Computed values

Q: What does r2SCAN meta-GGA give for ErGa3 (Pm-3m, No. 221)?
A: The average Bader charge of Er is 1.38 e and the average Bader charge of Ga is -0.46 e.

Task: estimate the r²SCAN+rVV10 result for Ra2BiI (R-3m, No. 166).
Answer: average Bader charge of Ra 1.36 e, average Bader charge of Bi -1.86 e and average Bader charge of I -0.87 e

Task: estimate the r2SCAN meta-GGA result for La7Ta3W4O30 (P-1, No. 2).
Answer: average Bader charge of La 2.25 e, average Bader charge of Ta 2.96 e, average Bader charge of W 3.09 e and average Bader charge of O -1.23 e

Task: estimate the r2SCAN meta-GGA result for Sc2Mg2CuAu2Zn (P-4m2, No. 115).
Answer: average Bader charge of Sc 1.57 e, average Bader charge of Mg 1.57 e, average Bader charge of Cu -1.06 e, average Bader charge of Au -2.17 e and average Bader charge of Zn -0.88 e

Task: estimate the r²SCAN+rVV10 result for KSnSe3 (P-1, No. 2).
Answer: average Bader charge of K 0.84 e, average Bader charge of Sn 1.33 e and average Bader charge of Se -0.72 e

Q: What does r2SCAN meta-GGA give for RbKHgF6 (P3m1)?
A: The average Bader charge of Rb is 0.92 e, the average Bader charge of K is 0.92 e, the average Bader charge of Hg is 1.78 e and the average Bader charge of F is -0.60 e.

Q: What does r²SCAN+U+rVV10 give for C2H6CoO6 (P21/c)?
A: The average Bader charge of Co is 1.49 e, the average Bader charge of H is 0.46 e, the average Bader charge of C is 1.69 e and the average Bader charge of O is -1.27 e.

Task: estimate the r2SCAN meta-GGA result for Sr2CrPt3As4 (P-4m2, No. 115).
Answer: average Bader charge of Sr 1.43 e, average Bader charge of Cr 0.81 e, average Bader charge of Pt -0.82 e and average Bader charge of As -0.31 e

Task: estimate the r2SCAN meta-GGA result for Sc5Ag (P4/mmm, No. 123).
Answer: average Bader charge of Ag -1.80 e

Task: estimate the r2SCAN meta-GGA result for CuZr4Se8 (F-43m, No. 216).
Answer: average Bader charge of Cu 0.49 e, average Bader charge of Zr 1.99 e and average Bader charge of Se -1.06 e

Q: What does r2SCAN meta-GGA give for NbFeOsAl (F-43m, No. 216)?
A: The average Bader charge of Nb is 1.29 e, the average Bader charge of Fe is -0.57 e, the average Bader charge of Os is -2.69 e and the average Bader charge of Al is 1.97 e.

Q: What does r2SCAN meta-GGA give for IrPtGe (F-43m)?
A: The average Bader charge of Ir is -0.38 e, the average Bader charge of Pt is -0.47 e and the average Bader charge of Ge is 0.86 e.

Q: What does r2SCAN meta-GGA give for LaSc4Ga5 (P4/mmm, No. 123)?
A: The average Bader charge of La is 1.08 e, the average Bader charge of Sc is 1.38 e and the average Bader charge of Ga is -1.32 e.

Q: What does r2SCAN meta-GGA give for HfTiO4 (P-1, No. 2)?
A: The average Bader charge of Hf is 2.74 e, the average Bader charge of Ti is 2.36 e and the average Bader charge of O is -1.27 e.

Q: What does r2SCAN meta-GGA give for HfZr2Ni4Bi2Sb2 (I-42m, No. 121)?
A: The average Bader charge of Hf is 1.61 e, the average Bader charge of Zr is 1.53 e, the average Bader charge of Ni is -0.73 e, the average Bader charge of Bi is -0.38 e and the average Bader charge of Sb is -0.49 e.

Task: estimate the r2SCAN meta-GGA result for Cu2Au4ZnIn (R-3m).
Answer: average Bader charge of Cu 0.33 e, average Bader charge of Au -0.55 e, average Bader charge of Zn 0.67 e and average Bader charge of In 0.87 e

Q: What does r²SCAN+U+rVV10 give for NaCu2MnBr6 (C2/c, No. 15)?
A: The average Bader charge of Na is 0.86 e, the average Bader charge of Cu is 0.70 e, the average Bader charge of Mn is 1.36 e and the average Bader charge of Br is -0.60 e.

Q: What does r2SCAN meta-GGA give for YbIn2S4 (Cccm, No. 66)?
A: The average Bader charge of Yb is 1.62 e, the average Bader charge of In is 1.32 e and the average Bader charge of S is -1.06 e.

Q: What does r2SCAN meta-GGA give for MoCo2Rh (Amm2, No. 38)?
A: The average Bader charge of Mo is 0.78 e, the average Bader charge of Co is -0.08 e and the average Bader charge of Rh is -0.62 e.

Task: estimate the r2SCAN meta-GGA result for HfPtGa5 (P4/mmm, No. 123).
Answer: average Bader charge of Hf 1.40 e, average Bader charge of Pt -1.38 e and average Bader charge of Ga 0.00 e

Q: What does r²SCAN+rVV10 give for FrCrP2S7 (C2)?
A: The average Bader charge of Fr is 0.86 e, the average Bader charge of Cr is 1.42 e, the average Bader charge of P is 1.60 e and the average Bader charge of S is -0.78 e.

Q: What does r2SCAN meta-GGA give for ZrCu (P21/m, No. 11)?
A: The average Bader charge of Zr is 1.25 e and the average Bader charge of Cu is -1.25 e.

Q: What does r2SCAN meta-GGA give for Ba2Pd4ZnAs3 (P-4m2, No. 115)?
A: The average Bader charge of Ba is 1.28 e, the average Bader charge of Pd is -0.41 e, the average Bader charge of Zn is 0.32 e and the average Bader charge of As is -0.42 e.

Task: estimate the r²SCAN+rVV10 result for Na4Br3Cl (Pm-3m, No. 221).
Answer: average Bader charge of Na 0.87 e, average Bader charge of Br -0.87 e and average Bader charge of Cl -0.90 e

Task: estimate the r2SCAN meta-GGA result for BaMg5Ga3 (Cmcm, No. 63).
Answer: average Bader charge of Ba 1.26 e, average Bader charge of Mg 1.38 e and average Bader charge of Ga -2.72 e

Q: What does r2SCAN meta-GGA give for Ba2Au4ZnGa3 (P-4m2, No. 115)?
A: The average Bader charge of Ba is 1.32 e, the average Bader charge of Au is -0.98 e, the average Bader charge of Zn is 0.30 e and the average Bader charge of Ga is 0.33 e.

Task: estimate the r²SCAN+rVV10 result for MnZrTe4 (P2/m, No. 10).
Answer: average Bader charge of Mn 0.89 e, average Bader charge of Zr 1.75 e and average Bader charge of Te -0.66 e

Q: What does r2SCAN meta-GGA give for Sr2Rh12P7 (P-3, No. 147)?
A: The average Bader charge of Sr is 1.36 e, the average Bader charge of Rh is -0.13 e and the average Bader charge of P is -0.17 e.

Q: What does r²SCAN+rVV10 give for At2Cl (C2, No. 5)?
A: The average Bader charge of At is 0.24 e and the average Bader charge of Cl is -0.49 e.

Task: estimate the r2SCAN meta-GGA result for Ti4CrRh3 (P4/mmm, No. 123).
Answer: average Bader charge of Ti 1.32 e, average Bader charge of Cr -0.85 e and average Bader charge of Rh -1.48 e

Task: estimate the r²SCAN+rVV10 result for C12H12FNO3 (P-1, No. 2).
Answer: average Bader charge of C 0.36 e, average Bader charge of H 0.11 e, average Bader charge of O -1.20 e, average Bader charge of N -1.36 e and average Bader charge of F -0.69 e

Q: What does r2SCAN meta-GGA give for Sr3CaMg4 (P4/mmm, No. 123)?
A: The average Bader charge of Sr is 1.14 e, the average Bader charge of Ca is 1.20 e and the average Bader charge of Mg is -1.15 e.